Calculated properties

We ran transition-state theory on HSE06-D3(BJ)//r2SCAN+rVV10 on the reaction O-[C8H11O2Si]* + HfCp(NMe2)3 → O-Hf(C5H5)(NMe2)2* + [C8H11O2Si]NMe2 (HfCp(NMe2)3 = (cyclopentadienyl)tris(dimethylamido)hafnium) at a full inhibitor layer of trimethoxy(phenyl)silane (bound by SiPh(OMe)3 + H* → SiC8H11O2* + CH4O; 2.1 per nm²) on amorphous SiO2 with 4.1 OH per nm² (1.45 nm² cell, gas at 10 Pa) (remark: not checked against measurements; one patch of a glass that a learned potential made; the slab has a lower form; with estimated vibrations) and found that its log₁₀ of the net reaction rate per surface site (s⁻¹) at 150 °C, side reactions ignored is -31.1, its log₁₀ of the net reaction rate per surface site (s⁻¹) at 250 °C, side reactions ignored is -26.4 and its log₁₀ of the net reaction rate per surface site (s⁻¹) at 350 °C, side reactions ignored is -23.2.